DFT results

| Compound | System | Method | Remark | ²⁹Si isotropic hyperfine coupling constant [MHz] | A$_{dip}$(²⁹Si) (A∥ = A$_{iso}$ + 2A_dip) [MHz] |
|---|---|---|---|---|---|
| Si | carbon–fluorine defect pair (C$_{Si}$–F$_{i}$), charge 0, spin 1/2, about Cs symmetry, nucleus: Si with 4 Si at 2.35 to 2.41 Å, 4.17 Å from the atom with the most spin, mean of 2 alike | DD-PBE0 on HSE06 geometries | this charge is never the stable one; probably depends on the cell's size; the isotropic part lacks core polarization | -28.2 | -0.28 |